Calculated properties

HISS predicts that AlGe₂Sb [I4̄2d] has a computed energy band gap of 1.10 eV.
rMS-RPBEl predicts that V5Al [Cmmm] (at 5 GPa) has a mean atomic volume of 13.4 Å³/atom.
HSE gives AlInGaBSb3As [Pm] a N(E) within ~0.4 eV of EF of 0.047 states/eV per atom and an enthalpy of mixing ΔH_mix from the Pm end members AlInGaBAs₄ and AlInGaBSb₄ of 56.13 meV per atom.
HSE gives KSr₂AsO [P4/mmm] a computed energy band gap of 1.30 eV.
r²SCAN predicts that intermetallic TiCu₂ [Cmcm] has a crystal density of 7.414 g/cm³, a ⟨dNN⟩ of 2.561 Å, a lattice parameter along the a axis of 7.916 Å, a b lattice parameter of 4.524 Å, a unit cell dimension c of 4.377 Å and a minimum Cu–neighbor distance d_min of 2.560 Å.
N12 gives Sr₃Se₂Te [P3̄m1] an elastic stiffness constant C13 of 26.51 GPa, an elastic stiffness constant C33 of 65.25 GPa, an elastic stiffness constant C44 of 31.90 GPa, a Poisson's ratio (Hill) of 0.234, a longitudinal sound speed in the polycrystalline material of 3.933 km/s and a shear sound speed (polycrystalline) of 2.316 km/s.
GGA-PBEsol predicts that strontium indium oxide (Sr₃InO) [Pm3̄m] has a N(E) within ~0.2 eV of EF of 0.978 states/eV per atom, a Voigt–Reuss–Hill shear modulus of 18.09 GPa, a Hill Young's modulus EH of 47.55 GPa, an elastic stiffness constant C11 of 51.79 GPa, an elastic stiffness constant C12 of 38.10 GPa and an elastic stiffness constant C44 of 33.86 GPa.
r²SCAN+SOC gives Sn2Si3C4Ge [R3m] (at 1.5 GPa) a mean atomic volume of 14.3 Å³/atom.
rMS-RPBEl gives intermetallic PtAu₅ [Cmmm] ((100) biaxial strain, ε = -1.2%) a N(E) within ~0.2 eV of EF of 0.310 states/eV per atom, an E_strain of 2.024 meV per atom and an average in-plane stress (tensile positive) of -1.889 GPa.
PET-MAD-S 1.6 (machine-learned potential) predicts that Ti₂TaGeSi₅ [C2] has a Voigt–Reuss–Hill shear modulus of 119.7 GPa, a Hill Young's modulus EH of 280.3 GPa, a Poisson's ratio (Hill) of 0.172, a longitudinal sound speed in the polycrystalline material of 6.909 km/s, a shear sound speed (polycrystalline) of 4.351 km/s and a Debye characteristic temperature from elastic data of 587.5 K.
vdW-DF2 gives cubic InN ((001) biaxial strain, ε = -1.6%) a min. optical phonon freq. at Γ (imag. as negative) of 411.2 1/cm.
MACE-MPA-0 (machine-learned potential) gives ZnAg6Al [P-6m2] a mean atomic volume of 17.1 Å³/atom.
HSE gives lanthanum zinc aluminum silicide (La₆Zn₄AlSi) [I4/mmm] (remark: doubtful: it includes the strain energy of another functional's geometry) a heat of formation of -0.39 eV/atom.
LDA predicts that Y4Te3S4 [C2/m] has a me* of 0.35 m_0.
r²SCAN predicts that AcZn₂PN₄ [I4̄2m] ((100) biaxial strain, ε = +2.25%) has a computed lowest direct bandgap of 2.054 eV.
GGA-PBEsol predicts that gallium telluride (Ga₂Te₃) [I4₁md] ((001) biaxial strain, ε = +1.5%) has an E_strain of 2.683 meV per atom and an average in-plane stress (tensile positive) of 0.806 GPa.
r²SCAN gives CuNiSi4 [R-3m] a min. optical phonon freq. at Γ (imag. as negative) of 87.19 1/cm.
TM predicts that intermetallic Ti₂NbIn [Cmmm] has a N(E) within ~0.4 eV of EF of 1.078 states/eV per atom.
GGA-PBEsol gives A15 V₃Sb [Pm3̄n] a N(E) within ~0.2 eV of EF of 0.657 states/eV per atom.
GGA-PBEsol gives ordered ZnSnAs₁.₅Sb₀.₅ [C2] ((001) biaxial strain, ε = -1.6%) a mean atomic volume of 26.0 Å³/atom.
HSE predicts that lanthanum platinum germanide (LaPtGe₃) [I4mm] (uniaxial [001] strain of -1.5%) (remark: without LO-TO splitting) has a highest optical phonon frequency at Γ of 245 1/cm.
r²SCAN predicts that Sr₄OSe₃ [P4/mmm] (remark: without LO-TO splitting) has a highest optical phonon frequency at Γ of 309 1/cm.
Stillinger-Weber (force field) predicts that ordered Cd₀.₅Hg₀.₂₅Zn₀.₂₅Se [Cm] (+1.6% (001) biaxial strain, out-of-plane dimension fixed) (remark: without LO-TO splitting) has a highest optical phonon frequency at Γ of 294 1/cm.
r²SCAN predicts that ordered SrScIn₀.₇₅Ga₀.₂₅ [I4mm] has a mean atomic volume of 31.5 Å³/atom.